Q: What does PBEsol give for the (010) surface of NaCdAs (space group Pnma) (8.9 Å film) (remark: doubtful: the gap is so narrow that the bands may be crossed or inverted)?
A: The computed smallest direct gap is 0.109 eV.

Q: What does PBEsol give for Ag5Br2F3(100) (space group C2/m) (t_film = 5.1 Å)?
A: The computed smallest direct gap is 1.175 eV.

Task: estimate the HISS result for the (11-20) surface of LaZnPS (space group R-3m) (6.5 Å film).
Answer: computed smallest direct gap 2.202 eV

Q: What does GW (G0W0 from r²SCAN) give for Ca5MgS6 (space group C2/m)?
A: The computed smallest direct gap is 5.029 eV.